GGA-PBEsol gives CuFe₅Se₆ (P3̄m1, trigonal) a cell parameter a of 3.661 Å and a unit-cell parameter c of 15.08 Å.
GGA-PBE gives a neutral Te-site vacancy (site 3 of 5) in As₂Sb₂SeTe₅ (Cm, monoclinic) (30-atom simulation cell) an avg. 1NN radial relaxation around the defect (+ outward, − inward) of -0.048 Å and a maximum displacement of a host atom from its unrelaxed position of 0.604 Å.